Compound; System; Method; Remark; Result
gaseous GaH2(NiPr2); name: (diisopropylamido)dihydridogallium; ωB97X-D3(BJ); -; "Hirshfeld charge on the Ga atom 0.40 e; Hirshfeld charge on each lone H on the central Ga -0.13 e; Hirshfeld charge on the diisopropylamido ligand -0.14 e"
gaseous GaH(NMe2); name: (dimethylamido)hydridogallium; ωB97X-D3(BJ); -; "Hirshfeld charge on the Ga atom 0.30 e; Hirshfeld charge on the lone H on the central Ga -0.12 e; Hirshfeld charge on the dimethylamido ligand -0.18 e; Hirshfeld spin population on the Ga atom 0.77; Hirshfeld spin population on the lone H on the central Ga 0.13; Hirshfeld spin population on the dimethylamido ligand 0.10"
gaseous GaClI2; name: chlorodiiodogallium; ωB97X-D3(BJ); -; "Hirshfeld charge on the Ga atom 0.39 e; Hirshfeld charge on the Cl atom -0.19 e; Hirshfeld charge on each I atom -0.10 e"
gaseous Ga(NEtMe)2⁻; singlet, anion of: bis(ethylmethylamido)gallium; ωB97X-D3(BJ); -; "Hirshfeld charge on the Ga atom -0.07 e; least positive Hirshfeld charge on one ethylmethylamido ligand -0.47 e; most positive Hirshfeld charge on one ethylmethylamido ligand -0.46 e"
gaseous Ga(MeCp); name: (methylcyclopentadienyl)gallium; ωB97X-D3(BJ); -; "Hirshfeld charge on the Ga atom 0.14 e; Hirshfeld charge on the methylcyclopentadienyl ligand -0.14 e"
gaseous GaMe2(NH3)⁻; singlet, in loosely held pieces, anion of: amminedimethylgallium; ωB97X-D3(BJ); -; Hirshfeld charge on the Ga atom -0.21 e
gaseous GaCl3(py)⁺; doublet, cation of: trichloro(pyridine)gallium; ωB97X-D3(BJ); -; "Hirshfeld charge on the Ga atom 0.51 e; least positive Hirshfeld charge on one Cl atom -0.12 e; most positive Hirshfeld charge on one Cl atom 0.05 e; Hirshfeld charge on the pyridine ligand 0.51 e; Hirshfeld spin population on the Ga atom 0.01; lowest Hirshfeld spin population on one Cl atom 0.00"
gaseous GaMe2(OPh); name: dimethyl(phenoxo)gallium; ωB97X-D3(BJ); -; "Hirshfeld charge on the Ga atom 0.57 e; Hirshfeld charge on each methyl ligand -0.13 e; Hirshfeld charge on the phenoxo ligand -0.32 e"
gaseous GaHEt⁻; singlet, anion of: ethylhydridogallium; ωB97X-D3(BJ); -; "Hirshfeld charge on the Ga atom -0.29 e; Hirshfeld charge on the lone H on the central Ga -0.27 e; Hirshfeld charge on the ethyl ligand -0.44 e"
gaseous GaH2I⁺; doublet, cation of: dihydridoiodogallium; ωB97X-D3(BJ); -; "Hirshfeld charge on the Ga atom 0.60 e; Hirshfeld charge on each H atom -0.04 e; Hirshfeld charge on the I atom 0.47 e; Hirshfeld spin population on the Ga atom 0.02; Hirshfeld spin population on each H atom 0.01; Hirshfeld spin population on the I atom 0.95"
gaseous GaH2Ph⁻; doublet, anion of: dihydrido(phenyl)gallium; ωB97X-D3(BJ); -; "Hirshfeld charge on the Ga atom -0.10 e; Hirshfeld charge on each lone H on the central Ga -0.21 e; Hirshfeld charge on the phenyl ligand -0.48 e; Hirshfeld spin population on the Ga atom 0.76; Hirshfeld spin population on each lone H on the central Ga 0.04; Hirshfeld spin population on the phenyl ligand 0.15"
gaseous GaO⁻; singlet, anion of: gallium monoxide; ωB97X-D3(BJ); -; "Hirshfeld charge on the Ga atom -0.28 e; Hirshfeld charge on the O atom -0.72 e"
gaseous GaFCl2; name: dichlorofluorogallium; ωB97X-D3(BJ); -; "Hirshfeld charge on the Ga atom 0.62 e; Hirshfeld charge on the F atom -0.29 e; Hirshfeld charge on each Cl atom -0.17 e"
gaseous GaCl3(PH3); name: trichloro(phosphine)gallium; ωB97X-D3(BJ); -; "Hirshfeld charge on the Ga atom 0.36 e; Hirshfeld charge on each Cl atom -0.24 e; Hirshfeld charge on the phosphine ligand 0.35 e"
gaseous GaH3⁺; doublet, in loosely held pieces, cation of: gallium trihydride; ωB97X-D3(BJ); -; "Hirshfeld charge on the Ga atom 0.82 e; least positive Hirshfeld charge on one H atom 0.00 e; most positive Hirshfeld charge on one H atom 0.18 e; Hirshfeld spin population on the Ga atom 0.21; lowest Hirshfeld spin population on one H atom 0.03; highest Hirshfeld spin population on one H atom 0.74"
gaseous GaHMe2; name: hydridodimethylgallium; ωB97X-D3(BJ); -; "Hirshfeld charge on the Ga atom 0.48 e; Hirshfeld charge on the lone H on the central Ga -0.14 e; Hirshfeld charge on each methyl ligand -0.17 e"
gaseous GaMe⁺; doublet, cation of: methylgallium; ωB97X-D3(BJ); -; "Hirshfeld charge on the Ga atom 0.81 e; Hirshfeld charge on the methyl ligand 0.19 e; Hirshfeld spin population on the Ga atom 0.53; Hirshfeld spin population on the methyl ligand 0.47"
gaseous GaH3(PH3)⁻; doublet, rearranged, anion of: trihydrido(phosphine)gallium; ωB97X-D3(BJ); -; "Hirshfeld charge on the Ga atom 0.03 e; Hirshfeld spin population on the Ga atom 0.18"
gaseous Ga(AsH3)⁺; singlet, cation of: (arsine)gallium; ωB97X-D3(BJ); -; "Hirshfeld charge on the Ga atom 0.65 e; Hirshfeld charge on the arsine ligand 0.35 e"
gaseous GaEt3; name: triethylgallium (TEGa); ωB97X-D3(BJ); -; "Hirshfeld charge on the Ga atom 0.50 e; Hirshfeld charge on each ethyl ligand -0.17 e"
gaseous Ga(tBu)3⁺; doublet, cation of: tris(tert-butyl)gallium; ωB97X-D3(BJ); -; "Hirshfeld charge on the Ga atom 0.56 e; least positive Hirshfeld charge on one tert-butyl ligand 0.05 e; most positive Hirshfeld charge on one tert-butyl ligand 0.34 e; Hirshfeld spin population on the Ga atom 0.13; lowest Hirshfeld spin population on one tert-butyl ligand 0.06; highest Hirshfeld spin population on one tert-butyl ligand 0.74"
gaseous GaClI; name: chloroiodogallium; ωB97X-D3(BJ); -; "Hirshfeld charge on the Ga atom 0.34 e; Hirshfeld charge on the Cl atom -0.22 e; Hirshfeld charge on the I atom -0.12 e; Hirshfeld spin population on the Ga atom 0.63; Hirshfeld spin population on the Cl atom 0.13; Hirshfeld spin population on the I atom 0.24"
gaseous GaCl(OH2)⁻; doublet, in loosely held pieces, anion of: aquachlorogallium; ωB97X-D3(BJ); -; "Hirshfeld charge on the Ga atom -0.38 e; Hirshfeld charge on the Cl atom -0.46 e; Hirshfeld spin population on the Ga atom 0.85; Hirshfeld spin population on the Cl atom 0.06"
gaseous GaCl2(NSi2H6)⁻; doublet, anion of: dichloro(disilylamido)gallium; ωB97X-D3(BJ); -; "Hirshfeld charge on the Ga atom 0.22 e; Hirshfeld charge on each Cl atom -0.34 e; Hirshfeld charge on the disilylamido ligand -0.54 e; Hirshfeld spin population on the Ga atom 0.68; Hirshfeld spin population on each Cl atom 0.10; Hirshfeld spin population on the disilylamido ligand 0.12"
gaseous GaMe(PH3)⁻; doublet, anion of: methyl(phosphine)gallium; ωB97X-D3(BJ); "a structure keeps a stray imaginary mode; more diffuse functions might bind the anion more; the ion is at best metastable"; "Hirshfeld charge on the Ga atom -0.47 e; Hirshfeld charge on the methyl ligand -0.41 e; Hirshfeld charge on the phosphine ligand -0.13 e; Hirshfeld spin population on the Ga atom 0.64; Hirshfeld spin population on the methyl ligand 0.07; Hirshfeld spin population on the phosphine ligand 0.30"
gaseous GaCl2(OiPr)⁺; doublet, cation of: dichloro(isopropoxo)gallium; ωB97X-D3(BJ); the ion is at best metastable; "Hirshfeld charge on the Ga atom 0.65 e; Hirshfeld charge on each Cl atom -0.07 e; Hirshfeld charge on the isopropoxo ligand 0.49 e; Hirshfeld spin population on the Ga atom 0.01; Hirshfeld spin population on each Cl atom 0.01; Hirshfeld spin population on the isopropoxo ligand 0.97"
gaseous GaCl2; name: gallium dichloride; ωB97X-D3(BJ); -; "Hirshfeld charge on the Ga atom 0.41 e; Hirshfeld charge on each Cl atom -0.21 e; Hirshfeld spin population on the Ga atom 0.70; Hirshfeld spin population on each Cl atom 0.15"
gaseous Ga(OEt)2⁺; singlet, cation of: diethoxogallium; ωB97X-D3(BJ); -; "Hirshfeld charge on the Ga atom 0.82 e; Hirshfeld charge on each ethoxo ligand 0.09 e"